- wurtzite cadmium telluride (space group No. 186), +0.5% uniaxial strain parallel to [0001]: bond-order (force field) energy relative to the unstrained cell 0.133 meV/atom, uniaxial stress, positive in tension 0.252 GPa
- ordered Ga<sub>0.5</sub>Al<sub>1.5</sub>NP (space group No. 6), +1.5% uniaxial strain parallel to [001]: LDA energy relative to the unstrained cell 1.683 meV/atom, uniaxial stress, positive in tension 2.573 GPa
- AuF<sub>6</sub>Fe (space group No. 148), -1.6% (10-10) biaxial strain: MACE-MPA-0 (machine-learned potential) energy relative to the unstrained cell -26.59 meV/atom, mean in-plane stress, positive in tension 0.733 GPa
- FH<sub>3</sub>K<sub>2</sub>Mg (space group No. 71), +2% (001) biaxial strain: PET-MAD-S 1.6 (machine-learned potential) energy relative to the unstrained cell 2.662 meV/atom, mean in-plane stress, positive in tension 1.320 GPa
- InIrMgZr (space group No. 216), +1.5% (001) biaxial strain: optB88-vdW energy relative to the unstrained cell 2.364 meV/atom, mean in-plane stress, positive in tension 1.415 GPa
- zinc oxide (ZnO), -1.2% (10-10) biaxial strain: LDA energy relative to the unstrained cell 1.956 meV/atom, mean in-plane stress, positive in tension -2.269 GPa
- AgCsKSb (space group No. 11), ε<sub>biax</sub> = -3.6% in the (001) plane, all other strains zero: r²SCAN+D3(BJ)+SOC energy relative to the unstrained cell 13.59 meV/atom, mean in-plane stress, positive in tension -1.805 GPa
- Ge<sub>3</sub>Hf<sub>3</sub>N<sub>8</sub> (space group No. 166), +3% (11-20) biaxial strain: SevenNet-0 (machine-learned potential) energy relative to the unstrained cell 23.59 meV/atom, mean in-plane stress, positive in tension 10.45 GPa
- zinc-blende CdSe (space group F-43m), +1.5% uniaxial strain along [110]: LDA energy relative to the unstrained cell 0.906 meV/atom, uniaxial stress, positive in tension 0.699 GPa
- ordered Cd<sub>0.75</sub>Hg<sub>0.25</sub>S<sub>0.5</sub>Te<sub>0.5</sub> (space group No. 156), +2% axial strain along [0001] at fixed cross-section: AM05 energy relative to the unstrained cell 2.756 meV/atom, uniaxial stress, positive in tension 1.515 GPa
- BaSe<sub>2</sub>Te (space group No. 99), +1% (001) biaxial strain: PET-OMAD-S (machine-learned potential) energy relative to the unstrained cell 2.209 meV/atom, mean in-plane stress, positive in tension 1.125 GPa
- Al<sub>2</sub>InN<sub>3</sub> (space group No. 156), +1% uniaxial strain parallel to [0001]: r²SCAN-L energy relative to the unstrained cell 1.222 meV/atom, uniaxial stress, positive in tension 3.515 GPa
- NbFeSb (space group F-43m), -3% biaxial strain in the (001) plane: PET-MAD-S 1.6 (machine-learned potential) energy relative to the unstrained cell 37.34 meV/atom, mean in-plane stress, positive in tension -12.04 GPa
- ordered MgS<sub>0.5</sub>Se<sub>0.5</sub> (space group No. 115), +1.2% uniaxial strain parallel to [001]: vdW-DF2 energy relative to the unstrained cell 0.402 meV/atom, uniaxial stress, positive in tension 0.415 GPa
- NbNi<sub>8</sub>V<sub>3</sub> (space group No. 71), +1% (001) biaxial strain: CHGNet 0.3.0 (machine-learned potential) energy relative to the unstrained cell 2.371 meV/atom, mean in-plane stress, positive in tension 2.937 GPa
- gallium antimonide (GaSb), [110]–[001] shear strain: +6.75%: vdW-DF-C09 energy relative to the unstrained cell 15.15 meV/atom, shear stress 2.398 GPa
- InNY<sub>3</sub> (space group No. 221), +1.5% (001) biaxial strain: PET-OMat-S (machine-learned potential) energy relative to the unstrained cell 5.867 meV/atom, mean in-plane stress, positive in tension 2.703 GPa
- Al<sub>2</sub>BGaN<sub>4</sub> (space group No. 82), -2% (001) biaxial strain: AM05 energy relative to the unstrained cell 8.677 meV/atom, mean in-plane stress, positive in tension -7.356 GPa
- Ba2LiAuAs2 (space group P-6m2), +1% biaxial strain in the (10-10) plane: HISS+SOC energy relative to the unstrained cell 1.743 meV/atom, mean in-plane stress, positive in tension 1.005 GPa
- HfZrTiS6 (space group P3m1), -0.75% uniaxial strain along [11-20]: rVV10 energy relative to the unstrained cell 0.493 meV/atom, uniaxial stress, positive in tension -0.968 GPa
- F<sub>4</sub>LuS<sub>4</sub>Sc<sub>3</sub> (space group No. 107), +2.25% (110) biaxial strain: LDA energy relative to the unstrained cell 8.818 meV/atom, mean in-plane stress, positive in tension 4.678 GPa
- GeN<sub>2</sub>Na<sub>2</sub> (space group No. 139), -0.75% (100) biaxial strain: r2SCAN energy relative to the unstrained cell 0.739 meV/atom, mean in-plane stress, positive in tension -0.984 GPa
- AgSn2 (space group Fm-3m), +1.6% biaxial strain in the (111) plane: vdW-DF (remark: doubtful) energy relative to the unstrained cell -0.637 meV/atom
- K3AlP2 (space group Ibam), +2.4% biaxial strain in the (001) plane: r²SCAN+D4 energy relative to the unstrained cell 4.692 meV/atom, mean in-plane stress, positive in tension 1.052 GPa
- Zr2SSe2Te (space group Pm), +1.6% uniaxial strain along [001]: r²SCAN+D3(BJ) energy relative to the unstrained cell 2.109 meV/atom, uniaxial stress, positive in tension 1.587 GPa
- CsK<sub>2</sub>O<sub>8</sub>P<sub>2</sub>Sc (space group No. 164), -1.2% uniaxial strain parallel to [11-20]: r2SCAN energy relative to the unstrained cell 0.894 meV/atom, uniaxial stress, positive in tension -1.607 GPa
- half-Heusler AsIrTi, -1% (001) biaxial strain: r2SCAN energy relative to the unstrained cell 2.602 meV/atom, mean in-plane stress, positive in tension -2.317 GPa
- La3CuSnSe7 (space group P63), -2.4% biaxial strain in the (0001) plane: r2SCAN energy relative to the unstrained cell 4.656 meV/atom, mean in-plane stress, positive in tension -1.013 GPa
- GeSi2 (space group I41/amd), +2.4% biaxial strain in the (001) plane, other dimensions held: GFN1-xTB (tight binding) energy relative to the unstrained cell 13.18 meV/atom, mean in-plane stress, positive in tension 3.572 GPa
- Mg<sub>6</sub>O<sub>7</sub>Zn (space group No. 139), +0.8% (110) biaxial strain: PET-OMAD-S (machine-learned potential) energy relative to the unstrained cell 1.135 meV/atom, mean in-plane stress, positive in tension 2.392 GPa
- ordered Zr<sub>0.75</sub>Ti<sub>0.25</sub>O<sub>2</sub> (space group No. 215), ε<sub>biax</sub> = +1.6% in the (001) plane, all other strains zero: r2SCAN energy relative to the unstrained cell 8.991 meV/atom, mean in-plane stress, positive in tension 7.919 GPa
- Sb<sub>4</sub>Se<sub>3</sub> (space group No. 166), +2% uniaxial strain parallel to [1-100]: optPBE-vdW energy relative to the unstrained cell 1.887 meV/atom, uniaxial stress, positive in tension 1.029 GPa